Computed values

Compound  Case  Functional  Remark  Result
scission of surface-bound CNH into surface-bound NH and a carbon adatom on Mo(110)  -  optB88-vdW//rev-vdW-DF2  the same calculation in rev-vdW-DF2 missed its lab check  activation barrier from the adsorbed reactant 0.95 eV
the reaction SiH4* → SiH3* + H* on Ru(0001) precovered with 11.8 Si per nm²  1.02 nm² cell  optB88-vdW//rev-vdW-DF2  the same calculation in rev-vdW-DF2 missed its lab check on clean surfaces' barriers; an adsorbed state may be short-lived; the layer has a lower arrangement that the search missed  activation barrier from the adsorbed reactant 0.31 eV
elementary step WOCl4* + * → WOCl3* + Cl* on tetragonal WSi2(112) with Si termination  -  RPBE//rev-vdW-DF2  the barrier may be too low, as DFT didn't follow the whole path; the saddle is mainly another motion than the bond's breaking  activation barrier from the adsorbed reactant 0.36 eV; energy of the transition state relative to the gas-phase reactant -0.47 eV
H transfer to the surface (Si3H8* → SiH3SiHSiH3* + H*) on the Si-terminated (112) slab of tetragonal MoSi2 with a preadsorbed O layer of 12.1 atoms nm⁻²  1.24 nm² cell  RPBE//rev-vdW-DF2  the surface itself rearranges; the layer has a lower arrangement that the search missed; may include a further rebuilding of the surface; the reactant is unbound in this method, so this means little  activation barrier from the adsorbed reactant 1.16 eV
the reaction SiClI2* → SiI2* + Cl* on Si-terminated NbSi2(10-12)  -  optB88-vdW//rev-vdW-DF2  the same calculation in rev-vdW-DF2 missed its lab check  activation barrier from the adsorbed reactant 0.36 eV
SiCl(a) → Cl(a) + Si(a) dissociation step on the Ir(111) facet  -  RPBE//rev-vdW-DF2  -  activation barrier from the adsorbed reactant 1.21 eV
reaction Ta((CH3)3CN)(N(CH3)2)3* → Ta((CH3)3CN)(CH3NCH2)(N(CH3)2)2* + H* on Si-terminated TaSi2(10-12)  -  r2SCAN+rVV10//rev-vdW-DF2  the same calculation in rev-vdW-DF2 missed its lab check  activation barrier from the adsorbed reactant 1.41 eV; energy of the transition state relative to the gas-phase reactant -1.17 eV
CH3C(CH2)OH(ads) → CH3C(CH)OH(ads) + H(ads) on the Rh(111) surface  -  rev-vdW-DF2  this method missed its lab check  activation barrier from the adsorbed reactant 0.38 eV; energy of the transition state relative to the gas-phase reactant -0.97 eV
reaction Mo(N(CH3)2)2(NH)* → Mo(N(CH3)2)(NH)* + N(CH3)2* on Mo/N-terminated β-Mo2N(001)  -  r2SCAN+rVV10//rev-vdW-DF2  the same calculation in rev-vdW-DF2 missed its lab check; only an estimate, as no saddle converged  activation barrier from the adsorbed reactant 0.58 eV
CH3CHCH3* → CH3CCH3* + H* on Co/Si-terminated CoSi(100)  -  RPBE//rev-vdW-DF2  -  activation barrier from the adsorbed reactant 0.56 eV
dissociation of adsorbed SiHI2 into adsorbed SiHI and adsorbed I on the Ru/Si-terminated (110) surface of CsCl-type RuSi  -  RPBE//rev-vdW-DF2  -  activation barrier from the adsorbed reactant 0.40 eV
SiFI* dissociation to SiI* and F* on NiSi(010) with mixed Ni/Si termination (indexed with b < a < c)  -  rev-vdW-DF2  this method missed its lab check; a much lower path may exist  activation barrier from the adsorbed reactant 1.17 eV
surface reaction SiH2N(C(CH3)(NCH(CH3)2))(CH(CH3)2)(ads) → iPr-AMD(ads) + SiH2(ads) on δ-Ni2Si(100) with Ni termination (lattice parameters b < a < c)  iPr-amd: N,N'-diisopropylacetamidinate  rev-vdW-DF2  this method missed its lab check  activation barrier from the adsorbed reactant 0.53 eV
the reaction CH3CH2CH2* → CH3CH2CH* + H* on Pt(111)  -  rev-vdW-DF2  this method missed its lab check  activation barrier from the adsorbed reactant 0.66 eV
the reaction SiIOC(CH3)(CHC(CH3)(O))* → acac* + SiI* on Si-terminated NiSi2(111)  acac: acetylacetonate  r2SCAN+rVV10//rev-vdW-DF2  the same calculation in rev-vdW-DF2 missed its lab check  activation barrier from the adsorbed reactant 1.35 eV
the reaction CH3CCHCCH3* → CH3CCHCCH2* + H* on Al-terminated θ-CuAl2(001)  -  optB88-vdW//rev-vdW-DF2  the same calculation in rev-vdW-DF2 missed its lab check  activation barrier from the adsorbed reactant 1.17 eV
reaction Mo((CH3)3CN)(N(CH3)2)* → Mo(N(CH3)2)* + (CH3)3CN* on Si-terminated Mo3Si(110)  -  rev-vdW-DF2  this method missed its lab check; the barrier may be too low, as DFT didn't follow the whole path  activation barrier from the adsorbed reactant 1.06 eV
Al(N(CH3)2)Cl2* → AlCl2* + N(CH3)2* on Al3Sc(111) (mixed Al/Sc termination)  -  r2SCAN+rVV10//rev-vdW-DF2  the same calculation in rev-vdW-DF2 missed its lab check  activation barrier from the adsorbed reactant 0.87 eV; energy of the transition state relative to the gas-phase reactant -1.26 eV
ligand dissociation step on Al-terminated gamma-TiAl(110) (Al(CH3CH(CH3)O)(C2H5)* → Al(C2H5)* + CH3CH(CH3)O*)  -  optB88-vdW//rev-vdW-DF2  the same calculation in rev-vdW-DF2 missed its lab check  activation barrier from the adsorbed reactant 0.54 eV
CHCCHC(a) → 2 CHC(a) over Cu(111)  -  rev-vdW-DF2  this method missed its lab check  activation barrier from the adsorbed reactant 1.03 eV
AlFI2* → AlI2* + F* on Al/Ni-terminated NiAl(110)  -  RPBE//rev-vdW-DF2  a bond is so stretched that an adsorbate may be little more than its pieces  activation barrier from the adsorbed reactant 0.66 eV
CHCHCCHCH* decomposition to CHCHCCHC* + H* on the Si termination of C49-TiSi2(021) in the a < c < b cell setting  -  r2SCAN+rVV10//rev-vdW-DF2  the same calculation in rev-vdW-DF2 missed its lab check  activation barrier from the adsorbed reactant 0.76 eV
CH3CO(ads) → CH2CO(ads) + H(ads) on the Ni(111) surface  -  r2SCAN+rVV10//rev-vdW-DF2  the same calculation in rev-vdW-DF2 missed its lab check  activation barrier from the adsorbed reactant 0.76 eV
the reaction Ti(CH3CH(CH3)O)2(NH)* → Ti(CH3CH(CH3)O)2N* + H* on N/Ti-terminated TiN(100)  -  r2SCAN+rVV10//rev-vdW-DF2  the same calculation in rev-vdW-DF2 missed its lab check  activation barrier from the adsorbed reactant 1.22 eV